Computed values

MnNb₂Rh₃ [P4/mmm] was studied in SevenNet-l3i5 (machine-learned potential) (remark: not the ground state; doubtful: it relaxed to a cell whose proportions differ from the given one's by over 8%), where its lowest q = 0 optical phonon frequency ν_opt (minus sign if imaginary) equals 59.26 cm^-1.
InYScAl [F4̄3m] was studied in DFT (LDA), where its lowest q = 0 optical phonon frequency ν_opt (minus sign if imaginary) equals 157.3 cm^-1.